Simulation summary

TiCr (space group P2_1/m)
functional: r²SCAN
heat of formation: 0.1 eV/atom

Na2BeS2 (space group Ibam)
functional: r²SCAN
heat of formation: -1.3 eV/atom

Mn6ZnGeN2 (space group P4/mmm)
functional: r²SCAN
heat of formation: -0.4 eV/atom

Mn(NH3)2I2 (space group C2/m)
functional: r2SCAN+U+rVV10
heat of formation: -0.6 eV/atom
lab value: Mn(NH3)2I2 (phase not stated): formation enthalpy -124.7 kcal/mol (single crystal, 298 K)

Ba2PuAmO6 (space group Immm)
functional: r2SCAN+U
heat of formation: -3.2 eV/atom

La2Zr3Si4 (space group P2_1/c)
functional: r²SCAN
heat of formation: -0.9 eV/atom

MgPt5Si (space group P4/mmm)
functional: r²SCAN
heat of formation: -0.7 eV/atom

SrTi11O20 (space group P-1)
functional: r2SCAN+U
heat of formation: -3.3 eV/atom

ordered W0.25Mo0.75 (space group Cmmm)
functional: r²SCAN
heat of formation: 0.0 eV/atom

La4Pd3Te8 (space group P-4m2)
functional: r2SCAN+rVV10
heat of formation: -1.3 eV/atom

La2Si3O9 (space group C2/m)
functional: r²SCAN
heat of formation: -3.3 eV/atom

BaAu3Ga4 (space group P4/mmm)
functional: r²SCAN
heat of formation: -0.5 eV/atom

BaCoPuSe3 (space group Cmcm)
functional: r2SCAN+rVV10
heat of formation: -1.6 eV/atom

Y8InS4 (space group I4/m)
functional: r2SCAN+rVV10
heat of formation: -1.5 eV/atom

ScSn5 (space group Cmmm)
functional: r²SCAN
heat of formation: -0.1 eV/atom

Mg2ZrRh2 (space group Cmmm)
functional: r²SCAN
heat of formation: -0.6 eV/atom

Zr3VIn2C2 (space group P3m1)
functional: r²SCAN
heat of formation: -0.7 eV/atom

Co3CuSb12 (space group R-3)
functional: r²SCAN
heat of formation: -0.1 eV/atom

LaAg6Ga2 (space group P4/mmm)
functional: r²SCAN
heat of formation: -0.2 eV/atom

Ca3In2Bi4 (space group Pnnm)
functional: r2SCAN+rVV10
heat of formation: -0.7 eV/atom

SrZn4Ga3 (space group P4/mmm)
functional: r²SCAN
heat of formation: -0.3 eV/atom

Rh2TaGa (space group I4/mmm)
functional: r²SCAN
heat of formation: -0.7 eV/atom

C6H12N2O5S (space group P-1)
functional: r2SCAN+rVV10
heat of formation: -0.6 eV/atom

Sr7CaCo4Fe4O24 (space group R3m)
functional: r2SCAN+U
heat of formation: -2.0 eV/atom